Computed values

PBEsol run on monoclinic HfO2, K in an interstitial position, ground-state configuration along the migration path (remark: a rival form or path lies close; not checked against measurements) finished: lowest diagonal component of the elastic dipole tensor in its principal axes, for charge state +1 and a Fermi level at the valence band edge (positive if it swells the crystal) = 9.7 eV, middle of the three eigenvalues of the elastic dipole P, charge state q = +1, Fermi level pinned at the VBM, P > 0 for expansion = 19.9 eV, largest elastic dipole eigenvalue at charge +1, Fermi energy at the valence-band maximum (positive if the lattice expands) = 20.9 eV
r2SCAN run on 4H-CSi [No. 186], O in an interstitial position complexed with C-site N, global-minimum configuration found for each charge state (remark: not checked against measurements) finished: lowest diagonal component of the elastic dipole tensor in its principal axes, for charge state +1 and a Fermi level at the valence band edge (positive if it swells the crystal) = -3.7 eV, middle of the three eigenvalues of the elastic dipole P, charge state q = +1, Fermi level pinned at the VBM, P > 0 for expansion = 4.3 eV, largest elastic dipole eigenvalue at charge +1, Fermi energy at the valence-band maximum (positive if the lattice expands) = 29.9 eV